Computed values

1. ZrAuGa2 [P4/mmm]: r2SCAN+rVV10 shear elastic modulus 56 GPa, modulus of elasticity 148 GPa
2. tetragonal ordered Tl₃Hg₀.₈₇₅Cd₀.₁₂₅Br₅(101) slab [I4̄m2, No. 119]: r2SCAN surface energy σ 0.12 J m⁻²
3. orthorhombic Ag₄Sb₂O₅ [Pnna, No. 52]: HSE06 formation energy per atom -0.63 eV atom⁻¹
4. orthorhombic GdAl₄ [Imma, No. 74]: r2SCAN shear elastic modulus 60 GPa, modulus of elasticity 143 GPa
5. rhombohedral Ba₃Co₈Rh₂O₁₇ [R3̄m, No. 166]: r2SCAN elongation ratio of the Wulff shape 1, flatness of the minimum-surface-energy crystal shape 1.05, mean surface energy of the equilibrium morphology 1.25 J m⁻², E_form (5 nm NP) -1.476 eV atom⁻¹, Wulff shape sphericity Ψ 0.96
6. Li2Tl2SnTe4 [Fmm2]: r2SCAN+rVV10 mass per unit volume 6.41 g/cm^3, energy relative to competing phases 19 meV per atom, cohesive energy 2.95 eV atom⁻¹
7. orthorhombic CdInSbTe [Pmm2, No. 25]: HSE06 calculated electronic band gap 0.55 eV
8. trigonal Hf₆In₂N [P3̄m1, No. 164]: r2SCAN V/N 19.5 Å^3/atom
9. rhombohedral thallium arsenic selenide (Tl₃AsSe₃) [R3m, No. 160], (101̄1)-oriented surface: r2SCAN surface energy σ 0.14 J m⁻²
10. tetragonal Ba₂AuScO₄(100) slab [P4/mmm, No. 123]: r2SCAN surface energy σ 0.93 J m⁻²
11. monoclinic CrTe₅ [P2/m, No. 10]: r2SCAN+rVV10 mass per unit volume 6.54 g/cm^3, energy relative to competing phases 50 meV per atom, cohesive energy 2.85 eV atom⁻¹, DOS at the Fermi level 0.22 per eV per atom
12. monoclinic Ba₄Pd(100) slab [P2/m, No. 10]: r2SCAN r2SCAN-calculated hydrogen adsorption energy ΔE_H -0.70 eV, r2SCAN-calculated oxygen adsorption energy ΔE_O -2.60 eV, hydrogen adsorption energy minus oxygen adsorption energy with the r2SCAN meta-GGA functional 1.89 eV